DFT results

The etch step (*Si)2(*SiF)Si• + ClF3(g) → (*Si)2(*SiF)SiF + ClF2(g) (the dangling bond taking F from ClF3) on Si(100)-(2×1), with one F on each dimer atom (1.18 nm² cell) was studied in RPBE//r2SCAN+rVV10 (remark: not checked against measurements), where its adsorption energy of the unreacted molecule (negative = exothermic) equals 0.12 eV.
Within r2SCAN+rVV10, the etch step (*O)3SiF + H2S(g) → (*O)2SiF(SH) + *OH (H2S breaking the Si-O back bond) on (101) surface of α-cristobalite SiO2 with a single-silanol density of 4.9 nm⁻² (cell area 1.63 nm²) (remark: not checked against measurements) is found to have an adsorption energy of the pre-reaction complex (negative if exothermic) of -0.48 eV, a ΔE (separated reactants → product) of 1.10 eV and a product energy relative to the separated reactants at the best site found of 0.35 eV.